Calculated properties

Formula, Space group, Case, Method, Remark, Result
Y3Sc2InN6, Pm, +5.4% shear strain between [100] and [010], PBE, -, hole effective mass (harmonic mean over directions) 0.445 m_e
Ga3Al2BN6, Cm, 4 GPa, LDA, -, hole effective mass (harmonic mean over directions) 0.788 m_e
manganese sulfide (MnS), Cmc2_1, -, LDA, doubtful, hole effective mass (harmonic mean over directions) 1.204 m_e
Cs2HgSe, Pm-3m, -, PBEsol, doubtful: the gap is so narrow that the bands may be inverted, hole effective mass (harmonic mean over directions) 1.083 m_e
ScGe2SbTe5, P3m1, +3% biaxial strain in the (0001) plane, LDA, doubtful: the gap is so narrow that the bands may be inverted, hole effective mass (harmonic mean over directions) 0.101 m_e
barium calcium hafnium oxide (BaCaHf2O6), P4mm, -, PBE, -, hole effective mass (harmonic mean over directions) 1.775 m_e
gallium aluminum phosphide (Ga5AlP6), P3m1, "ε_[1-100] = -1%, uniaxial", PBE, -, hole effective mass (harmonic mean over directions) 0.270 m_e; energy relative to the unstrained structure 0.909 meV per atom; axial stress under uniaxial loading (tensile positive) -1.312 GPa
silver aluminum platinum oxide (AgAlPt3O8), R3m, -, PBE, doubtful, hole effective mass (harmonic mean over directions) 6.438 m_e